DFT results

r2SCAN+rVV10 run on rhombohedral GdSbTe3 [R3m] finished: MFP below which phonons contribute 50% of κ_lat at 300 K (r²SCAN, BTE) = 27.4 nm, 4ph scattering rate Γ_4ph normalised by the total rate for heat-carrying modes at 300 K (BTE with r2SCAN force constants) = 6.3 %
r2SCAN+rVV10 run on monoclinic Ba3Zn2P4 [C2/m] finished: MFP below which phonons contribute 50% of κ_lat at 300 K (r²SCAN, BTE) = 33.3 nm, 4ph scattering rate Γ_4ph normalised by the total rate for heat-carrying modes at 300 K (BTE with r2SCAN force constants) = 5.9 %
r2SCAN+rVV10 run on trigonal Bi4CdTe7 [P-3m1] finished: MFP below which phonons contribute 50% of κ_lat at 300 K (r²SCAN, BTE) = 20.3 nm, isotropic average of the lattice thermal conductivity tensor at 300 K without isotopic disorder (phonon Boltzmann equation, r2SCAN meta-GGA) = 1.11 W/m·K, 4ph scattering rate Γ_4ph normalised by the total rate for heat-carrying modes at 300 K (BTE with r2SCAN force constants) = 8.2 %, largest eigenvalue of κ_lat (r2SCAN, phonon BTE, T = 300 K) = 1.44 W/m·K
r²SCAN run on La2WO6 [Pmn21] finished: MFP below which phonons contribute 50% of κ_lat at 300 K (r²SCAN, BTE) = 23.7 nm, 4ph scattering rate Γ_4ph normalised by the total rate for heat-carrying modes at 300 K (BTE with r2SCAN force constants) = 9.1 %